Simulation summary

Compound & Space group & Theory & Photon energy hν at the 1 per micron onset of direct absorption [eV] & Theoretical excess of the optical onset over the energy gap [eV] & Photon energy hν at the 10 per micron onset of direct absorption [eV] & Coefficient of direct absorption for 589 nm light [per μm] & Ideal solar cell efficiency for a 0.5 μm thick absorber with direct absorption only [%] \\
\hline
NaMgHSe & R$\bar{3}$m, no. 166 & r2SCAN shifted to the HSE06 gap & 4.37 & 0.32 & 4.73 & 0.00 & 0.0 \\
C$_7$H$_7$IO$_2$ & P2$_1$, no. 4 & r2SCAN+rVV10 shifted to the HSE06 gap & 3.42 & 0.03 & 3.53 & 0.00 & 1.6 \\
Rb2MgMnCl6 & R-3m & r2SCAN+U+rVV10 shifted to the HSE06 gap & 6.07 & 0.77 & 6.61 & 0.00 & 0.0 \\
RaSbO$_2$Br & Cmcm, no. 63 & r2SCAN shifted to the HSE06 gap & 4.39 & 0.79 & 5.16 & 0.00 & 0.1 \\
C$_{15}$H$_{11}$F$_2$NO & P$\bar{1}$, no. 2 & r2SCAN+rVV10 shifted to the HSE06 gap & 3.32 & 0.05 & 3.48 & 0.00 & 1.9 \\
Ca2FeAlO5 & Pnma & r2SCAN+U shifted to the HSE06 gap & 4.01 & 0.39 & 4.41 & 0.00 & 0.0 \\
Rb$_4$YAc$_3$O$_8$ & R$\bar{3}$m, no. 166 & r2SCAN shifted to the HSE06 gap & 4.50 & 0.31 & 5.20 & 0.00 & 0.0 \\
KRhBeH$_6$ & P312, no. 149 & r2SCAN shifted to the HSE06 gap & 4.01 & 1.30 & 4.41 & 0.00 & 0.0 \\
KLa$_2$GaO$_5$ & I4/mcm, no. 140 & r2SCAN shifted to the HSE06 gap & 5.72 & 0.53 & 6.04 & 0.00 & 0.0 \\
NaPdIO$_6$ & P$\bar{3}$1c, no. 163 & r2SCAN shifted to the HSE06 gap & 3.46 & 0.01 & 3.66 & 0.00 & 1.4 \\
RbAgPS$_3$ & C2/m, no. 12 & r2SCAN+rVV10 shifted to the HSE06 gap & 2.80 & 0.09 & 3.87 & 0.00 & 6.5 \\
Cs$_2$TiO(P$_2$O$_7$) & P2$_1$2$_1$2$_1$, no. 19 & r2SCAN shifted to the HSE06 gap & 5.65 & 0.09 & 6.42 & 0.00 & 0.0 \\
Na2LiGdBr6 & R3 & r2SCAN+rVV10 shifted to the HSE06 gap & 5.60 & 0.30 & 6.67 & 0.00 & 0.0 \\
Na2MgMnO4 & P2/m & r2SCAN+U shifted to the HSE06 gap & 3.63 & 0.62 & 4.03 & 0.00 & 0.9 \\
YMnGaO$_5$ & Pbam, no. 55 & r2SCAN+U shifted to the HSE06 gap & 3.77 & 0.39 & 4.16 & 0.00 & 0.3 \\
Ag$_2$GeF$_6$ & P2$_1$/c, no. 14 & r2SCAN shifted to the HSE06 gap & 4.88 & 0.66 & 7.66 & 0.00 & 0.0 \\
Ca$_2$AlTaO$_6$ & P2$_1$/c, no. 14 & r2SCAN shifted to the HSE06 gap & 6.03 & 0.15 & 6.19 & 0.00 & 0.0 \\
Fe$_2$TiO$_5$ & C2/c, no. 15 & r2SCAN+U shifted to the HSE06 gap & 3.47 & 0.05 & 3.76 & 0.00 & 1.3 \\
Rb$_3$PaU$_2$O$_9$ & P$\bar{3}$m1, no. 164 & r2SCAN shifted to the HSE06 gap & 5.80 & 1.92 & 5.84 & 0.00 & 0.0 \\
Ba3PbBr8 & I4/mmm & r2SCAN shifted to the HSE06 gap + SOC & 3.87 & 0.01 & 4.00 & 0.00 & 0.1 \\
CsAlTiO4 & Imm2 & r2SCAN shifted to the HSE06 gap & 5.88 & 0.08 & 6.09 & 0.00 & 0.0 \\
Na$_3$RhH$_6$ & Pnma, no. 62 & r2SCAN shifted to the HSE06 gap & 4.82 & 0.50 & 5.29 & 0.00 & 0.0 \\
CsTaH$_2$Cl$_8$ & P$\bar{1}$, no. 2 & r2SCAN+rVV10 shifted to the HSE06 gap & 4.15 & 0.18 & 4.30 & 0.00 & 0.0 \\
KCuAl$_2$Cl$_8$ & R$\bar{3}$, no. 148 & r2SCAN+rVV10 shifted to the HSE06 gap & 5.74 & 1.29 & 6.09 & 0.00 & 0.0 \\
K2SeBr4 & I4/mmm & r2SCAN+rVV10 shifted to the HSE06 gap & 3.55 & 0.78 & 3.97 & 0.00 & 2.6 \\
Ra2CuO2Cl & R-3m & r2SCAN+rVV10 shifted to the HSE06 gap & 3.84 & 0.30 & 4.68 & 0.00 & 0.2 \\
SrThBr6 & C2/m & r2SCAN+rVV10 shifted to the HSE06 gap & 5.17 & 0.16 & 5.29 & 0.00 & 0.0 \\
CuAlP$_2$S$_6$ & R3, no. 146 & r2SCAN+rVV10 shifted to the HSE06 gap & 3.39 & 0.15 & 3.87 & 0.00 & 1.6 \\
RaHAt & P4/nmm, no. 129 & r2SCAN shifted to the HSE06 gap + SOC & 3.59 & 0.46 & 4.03 & 0.00 & 0.9 \\
C$_6$H$_{16}$Cl$_4$N$_2$Pb & P2$_1$/c, no. 14 & r2SCAN shifted to the HSE06 gap + SOC & 3.07 & 0.00 & 4.10 & 0.00 & 3.1 \\
SrCI & C2/m, no. 12 & r2SCAN+rVV10 shifted to the HSE06 gap & 4.05 & 0.33 & 4.27 & 0.00 & 0.0 \\
CaNi(SO4)2 & C2/m & r2SCAN+U shifted to the HSE06 gap & 5.73 & 0.10 & 6.39 & 0.00 & 0.0 \\